First-principles data

With HSE06 (relaxed in HSE06), we obtain for F on O's site in amorphous Ga-Zn oxide (Ga:Zn = 1:1) (at an O site originally bonded to Ga at 1.79 Å, Zn at 1.90 Å, Zn at 1.95 Å) (remark: a learned potential made the glass; not checked against measurements; one site in one model; includes a lasting rearrangement of the glass) a transition level below conduction band (+1/-1) of -0.31 eV.
Calculations on an H atom (neighbours Zn at 1.68 Å (which has 3 O), Zn at 1.72 Å (3 O); nearest O at 2.74 and 2.90 Å) at an O vacancy holding one H (charge +1; as H on metal; the missing O was bonded to 1 In and 3 Zn; nearest metals Zn at 2.0 Å, Zn at 2.0 Å, In at 2.4 Å, Zn at 2.4 Å and Zn at 3.2 Å) in amorphous indium-zinc oxide (1:3 In:Zn) with HSE06 on r²SCAN geometries (remark: such values missed their lab check, which had only other elements; a learned potential made the glass) yield a quadrupole coupling C_Q of ²H of 0.050 MHz and a field-gradient asymmetry η of 0.62.
Calculations on a Ga atom (neighbours O at 1.82, 1.86, 1.88 and 1.91 Å; nearest metal Ga at 2.97 Å; 5.14 Å from the defect) at an O vacancy holding one H (charge 0; as H on metal; the missing O was bonded to 2 Ga and 2 Zn; nearest metals Zn at 1.8 Å, Zn at 2.2 Å, Ga at 2.7 Å, Ga at 3.1 Å and Ga at 3.4 Å) in amorphous 1:3:6 indium-gallium-zinc oxide with r2SCAN (remark: a learned potential made the glass; this form is never the stable one in HSE06) yield a net s spin on the atom (in its PAW sphere) of 0.002 electrons, a net p spin on the atom (in its PAW sphere) of 0.001 electrons and a net d spin on the atom (in its PAW sphere) of 0.001 electrons.
Calculations on methoxo(methyl)bis(methylcyclopentadienyl)hafnium adsorbed on a full inhibitor layer of acetylacetone (enol) (bound by Hacac + NH2* → C5H7O2* + NH3; 3.4 per nm²), less one molecule per cell, on amorphous Si3N4 with 4.3 NH2 and 4.3 NH per nm² (1.16 nm² cell) with transition-state theory on optB88-vdW//r²SCAN+rVV10 (remark: not checked against measurements; one patch of a glass that a learned potential made; the slab has a lower form; with estimated vibrations) yield a Arrhenius activation energy of molecular desorption (250 °C) of 1.09 eV, a log10 of the rate constant of molecular desorption in s⁻¹ (150 °C) of 5.7, a log10 of the rate constant of molecular desorption in s⁻¹ (250 °C) of 8.2 and a log10 of the rate constant of molecular desorption in s⁻¹ (350 °C) of 9.9.
With HSE06 (partly with r²SCAN force constants) + T-matrix and Boltzmann transport, we obtain for W on Si's site in 3C-SiC (F-43m) (charge +2, no free-carrier scattering, 1e20 defects/cm³) (remark: the same calculation in r2SCAN missed its lab check on dopants that give free carriers; the defect's scattering is probably a little low; from a small supercell, whose images affect the defect strongly) a lattice thermal conductivity at 200 K of 190 W/(m K), a lattice thermal conductivity at 400 K of 136 W/(m K) and a lattice thermal conductivity at 600 K of 106 W/(m K).
With r²SCAN+rVV10, we obtain for a free-standing (101) film of 7 cation layers cut from non-polar orthorhombic (Pbcn) ZrO2 (indexed on a 5.0 × 5.6 × 5.2 Å cell, bare) (remark: not checked against measurements; the Pbcn crystal isn't quite a minimum) a mean bond length of O bound to 2 cations (at the face with the higher vacuum level) of 2.02 Å, a mean Bader charge of O bound to 2 cations (at the face with the higher vacuum level) of -1.26 e, a mean bond length of O bound to 3 cations (at the face with the higher vacuum level) of 2.14 Å and a mean Bader charge of O bound to 3 cations (at the face with the higher vacuum level) of -1.32 e.
Calculations on the etch step (*Si)(*SiH)2SiCl + H2O(g) → (*Si)(*SiH)SiCl(OH) + *SiH2 (H2O breaking the Si-Si chain bond) on Si(110) surface with each topmost Si atom bonded to one H atom (1.25 nm² supercell) with transition-state theory on HSE06-D3(BJ)//r²SCAN+rVV10 with a CCSD(T) cluster correction (remark: r2SCAN+rVV10 missed its lab check on barriers) yield a log10 of the rate of crossing the barrier in s⁻¹ (from the gas at 1 Torr, per free site, 25 °C) of -40.7, a log10 of the rate of crossing the barrier in s⁻¹ (from the gas at 1 Torr, per free site, 250 °C) of -22.2, a log10 of the rate of crossing the barrier in s⁻¹ (from the gas at 1 Torr, per free site, 600 °C) of -12.1 and a log10 of the rate constant of crossing the barrier in s⁻¹ (from the adsorbed state, 25 °C) of -34.5.
Calculations on an O atom (bonded to 3 In at 2.04 to 2.11 Å) in amorphous 4:1:1 indium-gallium-zinc oxide (pristine, quenched model 2) with r²SCAN with semicore states (remark: such values missed their lab check; a learned potential made the glass) yield a quadrupole coupling C_Q of ¹⁷O of 4.41 MHz.